First-principles data

At the HLE17 level, K2Au2Se3S (Amm2, #38) shows a theoretical bandgap energy of 1.14 eV. At the r²SCAN level, MgCd3S2Se2 (R3m, #160) (+2% biaxial strain in the (0001) plane, other dimensions held) shows a theoretical bandgap energy of 0.65 eV. According to HSE06, AlB3N4 (P-4m2, #115) (-1.5% uniaxial strain along [110]) has a theoretical bandgap energy of 4.58 eV. At the LDA level, Fe2Co (P-3m1, #164) (-1.5% biaxial strain in the (0001) plane) shows a theoretical bandgap energy of 0.00 eV.